Simulation summary

* α-Al2O3 (R-3c), C on Al's site next to Ca on Al's site, charge 0: r²SCAN (remark: such values missed their lab check, which had only other elements) initial-state Al 2p core-level shift ΔE_B with respect to the perfect crystal for the atom at 3.7 Å from the defect centre 0.41 eV, initial-state Al 2p core-level shift ΔE_B with respect to the perfect crystal for the atom at 3.8 Å from the defect centre -0.69 eV
* cubic AlAs, C_As–Te_As center, charge state 0: r²SCAN (remark: such values missed their lab check, which had only other elements; one k-point can split like atoms by about 0.3 eV) initial-state Al 2p core-level shift ΔE_B with respect to the perfect crystal for the atom at 1.4 Å from the defect centre 0.15 eV, Al 2p binding-energy shift from the defect-free crystal in the initial-state approximation (average of 2 atoms 2.8 Å from the defect center) -0.06 eV, Al 2p binding-energy shift from the defect-free crystal in the initial-state approximation (average of 2 atoms 3.4 Å from the defect center) 0.23 eV, initial-state Al 2p core-level shift ΔE_B with respect to the perfect crystal for the atom at 3.8 Å from the defect centre -0.14 eV, initial-state Al 2p core-level shift ΔE_B with respect to the perfect crystal for the atom at 4.5 Å from the defect centre 0.34 eV, Al 2p binding-energy shift from the defect-free crystal in the initial-state approximation (average of 2 atoms 6.4 Å from the defect center) -0.14 eV
* w-AlN, Y_Al–Zn_Al center, charge state -1: r²SCAN (remark: such values missed their lab check, which had only other elements) initial-state Al 2p core-level shift ΔE_B with respect to the perfect crystal for the atom at 2.7 Å from the defect centre -0.74 eV, initial-state Al 2p core-level shift ΔE_B with respect to the perfect crystal for the atom at 3.4 Å from the defect centre -0.56 eV, initial-state Al 2p core-level shift ΔE_B with respect to the perfect crystal for the atom at 3.8 Å from the defect centre -0.49 eV, Al 2p binding-energy shift from the defect-free crystal in the initial-state approximation (average of 2 atoms 4.1 Å from the defect center) -0.57 eV, Al 2p binding-energy shift from the defect-free crystal in the initial-state approximation (average of 2 atoms 4.4 Å from the defect center) -0.57 eV